DFT results

compound & case & functional & remark & result \\
\hline
amorphous indium-gallium oxide (1:2 In:Ga) & Ga atom (bonded to 4 O; 3.50 Å from the defect) (the lower in coupling of 2 such) at an O vacancy holding two H (charge +2; as one H on metal and a hydroxyl; the missing O was bonded to 2 In and 1 Ga; nearest metals Ga at 1.9 Å, In at 2.7 Å, Ga at 3.0 Å, Ga at 3.2 Å and In at 3.4 Å) & LAK on r²SCAN geometries & such values missed their lab check; a learned potential made the glass & quadrupole coupling C_Q of ⁷¹Ga 17.4 MHz \\
amorphous In-Ga oxide (In:Ga = 1:5) & Ga atom (bonded to 4 O; 3.10 Å from the defect) at an O vacancy with one H 3.2 Å away (charge -1; as H on metal; the missing O was bonded to 3 Ga; the metals nearest to the vacant site are Ga at 1.6 Å, In at 1.8 Å, Ga at 2.1 Å, Ga at 3.1 Å and Ga at 3.4 Å) & LAK on r²SCAN geometries & such values missed their lab check; a learned potential made the glass; metals trap two of the electrons, and in HSE06 such forms are almost never as stable as charge +1; the sign means little, as η is near 1 & quadrupole coupling C_Q of ⁷¹Ga 22.8 MHz \\
amorphous indium gallium zinc oxide with an atomic ratio of In:Ga:Zn = 1:4:1 & Ga atom (neighbours O at 1.93, 1.98, 2.00, 2.08 and 2.18 Å; H at 1.63 Å; nearest metal In at 3.12 Å; 1.63 Å from the defect) at interstitial H (charge -1; as H on metal; nearest metals Ga at 1.6 Å, Ga at 1.6 Å, Ga at 2.5 Å, Ga at 3.1 Å and Ga at 3.3 Å) & LAK on r²SCAN geometries & such values missed their lab check; a learned potential made the glass; usually not the lowest form at this charge; includes a lasting rearrangement of the glass & quadrupole coupling C_Q of ⁷¹Ga -17.9 MHz; field-gradient asymmetry η 0.62 \\
amorphous indium-gallium oxide (3:1 In:Ga) & Ga atom (bonded to 5 O at 1.86 to 2.04 Å), undefected host, quenched structure no. 5 & r2SCAN & such values missed their lab check; a learned potential made the glass & quadrupole coupling C_Q of ⁷¹Ga 7.7 MHz; field-gradient asymmetry η 0.52 \\
amorphous indium gallium zinc oxide with an atomic ratio of In:Ga:Zn = 2:1:3 & Ga atom (bonded to 4 O; 3.95 Å from the defect) at an O vacancy (charge 0; the missing O was bonded to 1 In and 3 Zn; nearest metals In at 1.4 Å, Zn at 1.9 Å, Zn at 2.0 Å, Zn at 2.2 Å and Zn at 3.2 Å) & r2SCAN & such values missed their lab check; a learned potential made the glass & quadrupole coupling C_Q of ⁷¹Ga 13.0 MHz; field-gradient asymmetry η 0.42 \\
amorphous indium-gallium oxide (1:1 In:Ga) & Ga atom (bonded to 5 O at 1.86 to 2.12 Å), undefected host, quenched structure no. 5 & HSE06 on r²SCAN geometries & such values missed their lab check; a learned potential made the glass & quadrupole coupling C_Q of ⁷¹Ga -17.5 MHz \\
amorphous indium-gallium oxide (2:1 In:Ga) & Ga atom (bonded to 4 O at 1.81 to 1.89 Å), undefected host, quenched structure no. 8 & r2SCAN & such values missed their lab check; a learned potential made the glass & quadrupole coupling C_Q of ⁷¹Ga 21.5 MHz; field-gradient asymmetry η 0.59 \\
amorphous gallium-zinc oxide (1:1 Ga:Zn) & Ga atom (bonded to 5 O; to 4 O without the defect; 3.59 Å from the defect) at an O vacancy holding one H (charge -1; as H on metal; the missing O was bonded to 1 Ga and 2 Zn; nearest metals Ga at 1.7 Å, Zn at 2.0 Å, Zn at 2.3 Å, Zn at 2.8 Å and Ga at 3.6 Å) & LAK on r²SCAN geometries & such values missed their lab check; a learned potential made the glass; it may ionize in a larger cell; metals trap two of the electrons & quadrupole coupling C_Q of ⁷¹Ga 28.7 MHz \\
amorphous indium gallium zinc oxide with an atomic ratio of In:Ga:Zn = 1:3:6 & Ga atom (bonded to 4 O; 3.36 Å from the defect) at interstitial H (charge -1; as H on metal; nearest metals Zn at 1.6 Å, Zn at 1.8 Å, Zn at 2.6 Å, Ga at 2.9 Å and Ga at 3.4 Å) & r2SCAN & such values missed their lab check; a learned potential made the glass; usually not the lowest form at this charge; includes a lasting rearrangement of the glass & quadrupole coupling C_Q of ⁷¹Ga -10.6 MHz; field-gradient asymmetry η 0.80 \\
amorphous In-Ga-Zn oxide (In:Ga:Zn = 3:2:1) & Ga atom (bonded to 4 O; 3.42 Å from the defect) at an O vacancy (charge +2; the missing O was bonded to 1 Ga and 3 Zn; nearest metals Zn at 2.4 Å, Zn at 2.5 Å, Zn at 2.6 Å, Ga at 2.7 Å and In at 3.1 Å) & HSE06 on r²SCAN geometries & such values missed their lab check; a learned potential made the glass & quadrupole coupling C_Q of ⁷¹Ga 21.7 MHz \\
amorphous gallium-zinc oxide (1:2 Ga:Zn) & Ga atom (bonded to 4 O; 2.12 Å from the defect) at an O vacancy with one H 4.0 Å away (charge -1; as H on metal; the missing O was bonded to 1 Ga and 2 Zn; the metals nearest to the vacant site are Zn at 1.4 Å, Zn at 1.7 Å, Ga at 2.1 Å, Ga at 3.1 Å and Zn at 3.2 Å) & LAK on r²SCAN geometries & such values missed their lab check; a learned potential made the glass; metals trap two of the electrons, and in HSE06 such forms are almost never as stable as charge +1 & quadrupole coupling C_Q of ⁷¹Ga 35.9 MHz \\
amorphous gallium-zinc oxide (2:1 Ga:Zn) & Ga atom (bonded to 4 O; 3.07 Å from the defect) at an O vacancy (charge +2; the missing O was bonded to 2 Ga and 1 Zn; nearest metals Zn at 1.7 Å, Ga at 2.2 Å, Ga at 2.6 Å, Ga at 3.1 Å and Zn at 3.1 Å) & HSE06 on r²SCAN geometries & such values missed their lab check; a learned potential made the glass; includes a lasting rearrangement of the glass & quadrupole coupling C_Q of ⁷¹Ga -12.3 MHz \\
amorphous In-Ga-Zn oxide (In:Ga:Zn = 1:2:1) & Ga atom (bonded to 5 O; to 4 O without the defect; 3.02 Å from the defect) at an O vacancy with one H 3.9 Å away (charge -1; as H on metal; the missing O was bonded to 1 In and 2 Ga; the metals nearest to the vacant site are In at 1.4 Å, Ga at 1.7 Å, Zn at 2.2 Å, Ga at 2.8 Å and Zn at 3.6 Å) & LAK on r²SCAN geometries & such values missed their lab check; a learned potential made the glass; metals trap two of the electrons, and in HSE06 such forms are almost never as stable as charge +1 & quadrupole coupling C_Q of ⁷¹Ga -12.6 MHz \\
amorphous In-Ga-Zn oxide (In:Ga:Zn = 2:3:1) & Ga atom (bonded to 4 O; to 5 O without the defect; 3.02 Å from the defect) at an O vacancy (charge +2; the missing O was bonded to 2 Ga and 1 Zn; nearest metals Zn at 2.2 Å, In at 2.5 Å, Ga at 2.7 Å, Ga at 3.0 Å and Zn at 3.2 Å) & LAK on r²SCAN geometries & such values missed their lab check; a learned potential made the glass & quadrupole coupling C_Q of ⁷¹Ga 17.8 MHz \\
amorphous Ga2O3 & Ga atom (bonded to 4 O; 3.96 Å from the defect) at an O vacancy (charge 0; the missing O was bonded to 4 Ga; nearest metals Ga at 1.2 Å, Ga at 1.7 Å, Ga at 2.2 Å, Ga at 2.5 Å and Ga at 3.5 Å) & HSE06 on r²SCAN geometries & such values missed their lab check; a learned potential made the glass & quadrupole coupling C_Q of ⁷¹Ga 11.6 MHz \\
amorphous Ga-Zn oxide (Ga:Zn = 5:1) & Ga atom (bonded to 6 O; 3.63 Å from the defect) at an O vacancy with two H 2.7 and 4.2 Å away (charge +2; as one H on metal and a hydroxyl; the missing O was bonded to 3 Ga; the metals nearest to the vacant site are Ga at 2.0 Å, Ga at 2.1 Å, Ga at 2.4 Å, Ga at 2.8 Å and Ga at 3.4 Å) & HSE06 on r²SCAN geometries & such values missed their lab check; a learned potential made the glass & quadrupole coupling C_Q of ⁷¹Ga 18.9 MHz \\